DFT results

| crystal | symmetry | system | theory | electron band mass [m_0] |
|---|---|---|---|---|
| tetragonal Mg₂ZnCdO₄ | P-4m2 | ε = +2% along [110], all other strain components zero | RPBE | 0.25 |